* ordered GaTe0.5Se0.5 in R3m, 2D form, number of layers: 1: PBEsol+D3 (remark: doubtful) conduction band minimum below the vacuum level 3.78 eV
* ordered LiTa0.5Nb0.5O3 in R3: MACE-MPA-0+D3(BJ) (machine-learned potential) highest zone-center phonon frequency of the computed cell 889.5 cm-1, ΔH_mix relative to LiNbO3 (R3c) and LiTaO3 (R3c) -6.309 meV/atom
* ordered In0.5Ga0.5Sb in Pmn21: MS2 (remark: doubtful: it includes the strain energy of another functional's geometry) formation energy per atom -0.09 eV/atom
* ordered Nb0.5Ta0.5VSe4 in P-1: DFT-PBEsol net spin moment 0.26 μ_B/atom
* Cu1 Ga1 Se1 Te1(010) surface in Cc, 8.2-Å-thick slab: DFT-PBEsol ionization potential 5.04 eV
* Cu1 Hf2 Li1 Se5 in Cmcm, 2D form, number of layers: 1: PBE+D3(BJ) ionization potential 4.59 eV
* Ga1 O6 Sc3 in R-3, zirconium at the scandium position (Zr_Sc) (site 1 of 2), site fraction 1/12: DFT-PBE substitution energy E_sub 1.88 eV
* Ga2 Li3(10-11) surface in R-3m, 10.9-Å-thick slab: DFT-PBEsol surface energy 0.82 J/m^2
* ordered GaTe0.25Se0.75 in P3m1, chlorine at the selenium position (Cl_Se) (site 2 of 3), with 8.33% chlorine: PBE+D3(BJ) unit-cell edge length a 3.872 angstrom, unit-cell parameter c 16.08 angstrom, mean dopant-site bond length (CN = 3) 2.593 angstrom, ΔV/V (per-atom volumes) 0.787 %
* Ge3SiO8 in C2/m, neutral Ge vacancy (site 1 of 2), 48-atom cell: DFT-r2SCAN cell spin magnetic moment 4 Bohr magnetons, maximum site-projected spin moment 0.624 Bohr magnetons
* alpha-PbF2 in Pnma, (001) surface, 3.8 Å film: MACE-MPA-0 (machine-learned potential) surface energy 0.20 J/m^2
* Li8SiGeO8 in Amm2: LAK average electron effective mass 0.65 m₀
* Hf1 Pt1 S2 Se2 in Pm, 2D form, number of layers: 1: rev-vdW-DF2 average electron effective mass 0.41 m₀
* orthorhombic platinum silicide(010) surface in Pnma, 3.6-Å-thick slab: DFT-PBEsol work function Φ 5.04 eV; vs experiment: PtSi (Pnma): work function = 4.97 eV
* Si2GeN4 in P21/m, (010) surface, 7.4 Å film: PET-OMAD-S (machine-learned potential) surface energy 2.55 J/m^2
* C1 N2 Nb1 Ta1 V1 in Pm: DFT-PBEsol avg. distance from N to its 5 NNs 2.091 angstrom, avg. distance from C to its 5 NNs 2.106 angstrom